Q: What does DD-PBE0 on HSE06 geometries give for the (V_Al + V_O) complex in theta-aluminum oxide (charge -2, spin 1/2, on the Al site with 4 O at a mean 1.77 Å and the O site with 3 Al at a mean 1.83 Å, about Cs symmetry, nucleus: Al with 6 O at 1.81 to 2.08 Å, part of the defect, 7.56 Å from the atom with the most spin)?
A: The quadrupole coupling eQVzz/h of ²⁷Al is -12.1 MHz and the net spin on the atom (in its Voronoi cell) is 0.000 electrons.

Q: What does r2SCAN on HSE06 geometries give for Ca on Al's site next to Si on Al's site in wurtzite AlN in P63mc (charge +1, spin 1/2, about C1 symmetry, nucleus: Al with 4 N at 1.86 to 1.90 Å, 1.9 Å from the atom with the most spin, the lower in isotropic coupling's size of 2 such)?
A: The quadrupole coupling eQVzz/h of ²⁷Al is 5.78 MHz and the net spin on the atom (in its Voronoi cell) is -0.006 electrons.